Formula & System & Theory & Remark & Result \\
\hline
SiH$_3$SiHSiH$_3$ adsorbed on Si-terminated TaSi$_2$(10-12) precovered with 6.5 I per nm² & simulation cell of 1.53 nm² in the surface plane & rev-vdW-DF2 & the surface itself rearranges; the layer rearranges into a higher form than its reference, and a lower one may exist; an adsorbate has partly split; the search may have missed a lower arrangement of the layer & shortest bond from adsorbate Si to surface Si 2.30 Å; shortest Si–Ta bond length between adsorbate and surface 2.63 Å; shortest H–Ta bond length between adsorbate and surface 1.86 Å; length of the longest Si-H bond within the adsorbed species 1.76 Å; maximum Si-Si bond length within the adsorbate 2.69 Å \\
SiH3SiH2 adsorbed on Si-terminated tetragonal WSi2(112) precovered with 16.9 F per nm² & 1.24 nm² cell & rev-vdW-DF2 & the surface itself rearranges; the layer rearranges into a lower form than its reference; may include a further rebuilding of the surface & shortest bond from adsorbate Si to surface Si 2.42 Å; length of the longest Si-H bond within the adsorbed species 1.50 Å; Si-Si bond length of the adsorbed species 2.35 Å \\